Calculated properties

Within r²SCAN+rVV10 shifted to the HSE06 gap, Ag2 Rb2 S4 Zr1 (space group No. 21) is found to have a RI at 589 nm (along a) of 2.32, a b-axis refractive index at 589 nm of 2.25 and an index of refraction for c-polarized light (589 nm) of 2.32.

Cu1 F1 S1 Sr1 (space group No. 129) was studied in r²SCAN shifted to the HSE06 gap, where its n⊥c (λ = 589 nm) equals 2.36 and its index of refraction for c-polarized light (589 nm) equals 2.20.

LiCmTiO₄ (space group No. 129) was studied in r²SCAN shifted to the HSE06 gap, where its n⊥c (λ = 589 nm) equals 2.15 and its index of refraction for c-polarized light (589 nm) equals 2.16.

CH₈BLiN₂O (space group No. 15) was studied in r²SCAN+rVV10 shifted to the HSE06 gap, where its refractive index at 589 nm at 55° to the c axis equals 1.50, its b-axis refractive index at 589 nm equals 1.60 and its real part of the refractive index at 589 nm with the electric field 26° off the a axis equals 1.63.

Within r²SCAN shifted to the HSE06 gap, O9 Sr4 Ta2 (space group No. 60) is found to have a RI at 589 nm (along a) of 1.93, a b-axis refractive index at 589 nm of 1.94 and an index of refraction for c-polarized light (589 nm) of 1.86.

Within r²SCAN+rVV10 shifted to the HSE06 gap, Cl6 In2 Sn1 Zn1 (space group No. 1) is found to have a real part of the refractive index at 589 nm with the electric field 27° off the a axis of 2.16, a n (λ = 589 nm, E at 16° to b) of 2.29 and a refractive index at 589 nm at 34° to the c axis of 2.37.

Within r²SCAN+U shifted to the HSE06 gap, Cs2Ni3F8 (space group C2/m) is found to have an index of refraction for 589 nm light polarized perpendicular to the bc-plane of 1.50, an index of refraction for c-polarized light (589 nm) of 1.51 and a b-axis refractive index at 589 nm of 1.52.

Within r²SCAN shifted to the HSE06 gap, Cr1 F1 O4 Tl1 (space group No. 12) is found to have an index of refraction for 589 nm light polarized perpendicular to the bc-plane of 2.05, an index of refraction for c-polarized light (589 nm) of 2.10 and a b-axis refractive index at 589 nm of 2.18.

In2 Se4 Te1 (space group No. 87) was studied in r²SCAN+rVV10 shifted to the HSE06 gap, where its n⊥c (λ = 589 nm) equals 4.04 and its index of refraction for c-polarized light (589 nm) equals 2.97.

Within r²SCAN shifted to the HSE06 gap, Ba6 Lu2 Mo3 O18 (space group No. 166) is found to have a n⊥c (λ = 589 nm) of 2.29 and an index of refraction for c-polarized light (589 nm) of 2.23.

Within r²SCAN+rVV10 shifted to the HSE06 gap, P2 Pt1 S6 (space group No. 5) is found to have an index of refraction at 589 nm for light polarized perpendicular to the ab-plane of 3.21, a RI at 589 nm (along a) of 3.98 and a b-axis refractive index at 589 nm of 4.08.

Within r²SCAN shifted to the HSE06 gap, RaZnO2 (space group P3121) is found to have a n⊥c (λ = 589 nm) of 1.98 and an index of refraction for c-polarized light (589 nm) of 1.99.

Na1 O8 Tl1 W2 (space group No. 13) was studied in r²SCAN shifted to the HSE06 gap, where its b-axis refractive index at 589 nm equals 2.18, its refractive index at 589 nm at 3° to the c axis equals 2.23 and its refractive index (589 nm, nearly ⊥ bc plane) equals 2.29.

Within r²SCAN shifted to the HSE06 gap, Ge1 Li2 O6 W1 (space group No. 146) is found to have a n⊥c (λ = 589 nm) of 2.15 and an index of refraction for c-polarized light (589 nm) of 1.95.

Within r²SCAN+rVV10 shifted to the HSE06 gap, C₅H₃AgBrNO₃S (space group No. 15) is found to have a b-axis refractive index at 589 nm of 1.86, a RI at 589 nm (along a) of 1.88 and an index of refraction at 589 nm for light polarized perpendicular to the ab-plane of 1.93.

Within r²SCAN shifted to the HSE06 gap, CaGeO3 wollastonite (space group P-1) is found to have a b-axis refractive index at 589 nm of 1.69, a real part of the refractive index at 589 nm with the electric field 33° off the a axis of 1.70 and a refractive index at 589 nm at 40° to the c axis of 1.74.

Br1 Cl1 O1 Ru1 (space group No. 44) was studied in r²SCAN+rVV10 shifted to the HSE06 gap, where its RI at 589 nm (along a) equals 2.81, its b-axis refractive index at 589 nm equals 15 and its index of refraction for c-polarized light (589 nm) equals 2.63.

K3 Sb1 Te6 Tm2 (space group No. 12) was studied in r²SCAN+rVV10 shifted to the HSE06 gap, where its index of refraction at 589 nm for light polarized perpendicular to the ab-plane equals 2.89, its b-axis refractive index at 589 nm equals 3.44 and its RI at 589 nm (along a) equals 3.44.

Ba1 F1 Na1 Se1 (space group No. 129) was studied in r²SCAN+rVV10 shifted to the HSE06 gap, where its n⊥c (λ = 589 nm) equals 2.06 and its index of refraction for c-polarized light (589 nm) equals 2.02.

MgGeSe2 (space group P-3m1) was studied in r²SCAN shifted to the HSE06 gap, where its n⊥c (λ = 589 nm) equals 4.19 and its index of refraction for c-polarized light (589 nm) equals 4.13.

LiGa(BO₃)(OH)·H₂O (space group No. 9) was studied in r²SCAN+rVV10 shifted to the HSE06 gap, where its refractive index at 589 nm nearly normal to the ab plane equals 1.47, its real part of the refractive index at 589 nm with the electric field 6° off the a axis equals 1.53 and its b-axis refractive index at 589 nm equals 1.54.

Na3V3O8 (space group C2/m) was studied in r²SCAN+U shifted to the HSE06 gap, where its refractive index at 589 nm nearly normal to the ab plane equals 2.02, its n (λ = 589 nm, E at 6° to b) equals 2.03 and its real part of the refractive index at 589 nm with the electric field 6° off the a axis equals 2.05.

Within r²SCAN+rVV10 shifted to the HSE06 gap, C₃₂H₂₄N₂O₂ (space group No. 2) is found to have a real part of the refractive index at 589 nm with the electric field 51° off the a axis of 1.67, a real part of the refractive index at 589 nm with the electric field 39° off the a axis of 2.09 and a refractive index at 589 nm at 31° to the c axis of 2.37.

Within r²SCAN shifted to the HSE06 gap, LiAuGa2Se4 (space group I-4) is found to have a n⊥c (λ = 589 nm) of 3.04 and an index of refraction for c-polarized light (589 nm) of 2.95.